DFT results

According to HSE06 on r2SCAN geometries, an O atom (bonded to 3 In; 3.78 Å from the defect) at an O vacancy (charge +2; the missing O was bonded to 2 In and 1 Ga; nearest metals In at 2.0 Å, In at 2.4 Å, Ga at 2.6 Å, Ga at 3.0 Å and Ga at 3.4 Å) in amorphous multicomponent oxide with In, Ga and Zn cations in a mole ratio of 3:2:1 (remark: such values missed their lab check; a learned potential made the glass) has a C_Q (e²qQ/h) of ¹⁷O of 5.16 MHz.
At the r2SCAN+rVV10//rev-vdW-DF2 level, the reaction TaNF* → TaN* + F* on N-terminated ε-TaN(10-11) (remark: this method puts whole depositions too far uphill) shows a surface reaction energy ΔE, each adsorbate in its own cell of 0.33 eV.